First-principles data

| Formula | Symmetry | Method | Result |
|---|---|---|---|
| BiMgK | P4/nmm | r2SCAN meta-GGA | volume 33.6 Å³ per atom |
| Ga5Sb3O12 | Ia-3d | r2SCAN meta-GGA | volume 12.0 Å³ per atom |
| Ti4CaNa3Si8O24 | P2 | r2SCAN meta-GGA | bulk modulus 114 GPa |
| V2CdCu5O12 | Pn-3 | r2SCAN meta-GGA | net magnetic moment 0.05 μB per atom |